Calculated properties

KLiTe (P4/nmm), +1.5% biaxial strain in the (001) plane
functional: PBEsol
total (electronic + ionic) dielectric constant: 8.7

Y2TaNbO8 (C2), +3% uniaxial strain along [010]
functional: PW91
elastic strain energy: 5.864 meV/atom
σ (uniaxial, tension positive): 4.870 GPa

cesium lanthanum telluride CsLaTe₂ (R3̄m)
functional: HSE06@PBE
computed minimum direct band gap: 2.699 eV

iron manganese oxide FeMnO₂ (C2/m)
functional: PBEsol
V/N: 9.9 Å³ per atom

Cd2Hg2ZnSe5 (Imm2)
functional: PET-OMat-S (machine-learned potential)
bulk modulus K: 45 GPa

Ga₄Al₂N₅Sb (Pm)
functional: PBEsol
computed energy band gap: 0.00 eV

In2GaTe2Se (Immm), at 2 GPa
functional: r²SCAN
longest Se bond length in the first coordination shell: 3.011 Å
change in cell volume: -3.590 %

MgCd2Zn3O6 (P3m1)
functional: MACE-MPA-0 (machine-learned potential)
bulk modulus K: 108 GPa